DFT results

Within r2SCAN, Heusler MnNi2Ge is found to have a K_0 of 174 GPa.

The (10-11) surface of WC-type ZrS in P-6m2 was studied in RPBE, where its energy of oxygen adsorption with the revised Perdew–Burke–Ernzerhof (RPBE) functional equals -2.91 eV.

orthorhombic AlCuPt3 in Cmcm was studied in r2SCAN, where its cell volume per atom equals 14 A^3/atom.

Within HSE06, as a correction to r2SCAN+U+rVV10, the orthorhombic Sn2MnO6 (100) surface in Pbcn (remark: from the mean of two faces 0.4 eV apart) is found to have a HSE06 ionization potential of 9.44 eV and an E_vac − E_C (HSE06) of 6.15 eV.

orthorhombic N2O in Pnma was studied in HSE06, where its computed direct gap E_g^dir equals 7.64 eV.

the tetragonal GaInCu2S4 (001) surface in I-42m was studied in r2SCAN (remark: on (001), C next to Cu, H to Cu and S), where its r2SCAN E_act for CH4_ads dissociation equals 2.17 eV, its r²SCAN barrier height E_b for dissociative chemisorption of gaseous CH4 equals 2.098 eV and its CH4 dissociation TS energy (r2SCAN) equals 2.10 eV.

tetragonal Ta5Sr2O9 in P4/mmm was studied in r2SCAN+rVV10, where its cell volume per atom equals 13 A^3/atom.

tetragonal AlIn2Ti5 in I4/mmm was studied in r2SCAN+rVV10 (remark: the magnetic order is undecided), where its magnetization M equals 0.0 μ_B/atom.

orthorhombic Cd2MgS3 in Cmc21 was studied in HSE06, where its computed band gap equals 2.9 eV.

Within HSE06, cubic GaSc3O6 in Ia-3 is found to have a magnetization M of 0.0 μ_B/atom.

the monoclinic NiTa2As (100) surface in P21/m (non-spin-polarized) was studied in r2SCAN, where its E_vac − E_F equals 4.4 eV.

The (01-12) surface of In3Te2 in R-3m was studied in r2SCAN, where its γ_surf equals 0.3 J m-2.

hexagonal IrMgB in P6222 was studied in r2SCAN+rVV10, where its E_form equals -0.5 eV per atom.

monoclinic Zn2Li3SbO6 in C2/m was studied in HSE06, where its computed direct gap E_g^dir equals 4.78 eV, its computed band gap with SOC equals 4.61 eV, its ρ_calc equals 5.31 g/cm³ and its E_compound − E_competing phases equals 22 meV per atom.

Within r2SCAN+rVV10, orthorhombic Bi2TeS2 in Pnma is found to have a G-modulus of 11 GPa and an elastic modulus (E) of 29 GPa.

triclinic Zn3B2O6 in P-1 was studied in r2SCAN, where its elongation of the equilibrium morphology equals 1.34, its flatness of the equilibrium crystal shape equals 1.43, its area fraction of the dominant facet family in the Wulff shape equals 39 %, its Wulff-shape surface energy Σγ_hkl A_hkl/ΣA_hkl equals 0.73 J m-2, its energy of formation of a 5 nm nanocrystal equals -2.006 eV per atom and its sphericity of the Wulff shape equals 0.84.